| formula | space group | functional | remark | energy of formation [eV/atom] |
|---|---|---|---|---|
| TiTa5Pt2 | P-4m2 | HSE | doubtful: it includes the strain energy of another functional's geometry | -0.6 |
| YLuF2Cl4 | C2 | DFT-LDA | doubtful: it includes the strain energy of another functional's geometry | -3.1 |